Simulation summary

According to DFT (HSE06), MnZrO3 (R3c) (start: HSE06) has a bandgap of the HSE06 calculation used as input to G0W0 of 4.58 eV.
According to DFT (HSE06), manganic fluoride (P6/m) (start: HSE06) has a bandgap of the HSE06 calculation used as input to G0W0 of 2.15 eV.
According to DFT (HSE06), CuMg4Ni3O8 (C2/m) (start: HSE06) has a bandgap of the HSE06 calculation used as input to G0W0 of 3.13 eV.
According to DFT (HSE06), CuAs2O6 (C2/m) (start: HSE06) has a bandgap of the HSE06 calculation used as input to G0W0 of 3.66 eV.
According to DFT (HSE06), CuCd4O5 (I4/m) (start: HSE06) has a bandgap of the HSE06 calculation used as input to G0W0 of 1.03 eV.
According to DFT (HSE06), Cu2Cd3O5 (C2/c) (start: HSE06) has a bandgap of the HSE06 calculation used as input to G0W0 of 1.04 eV.
At the DFT (HSE06) level, NiN2O2F4 (P-1) (start: HSE06) shows a bandgap of the HSE06 calculation used as input to G0W0 of 2.28 eV.
At the DFT (HSE06) level, dicalcium cuprate (Immm) shows a bandgap of the HSE06 calculation used as input to G0W0 of 3.36 eV.
At the DFT (HSE06) level, CrMoO3 (R3c) (start: HSE06) shows a bandgap of the HSE06 calculation used as input to G0W0 of 2.10 eV.
At the DFT (HSE06) level, Ruddlesden–Popper Sr3V2O7 shows a bandgap of the HSE06 calculation used as input to G0W0 of 1.99 eV.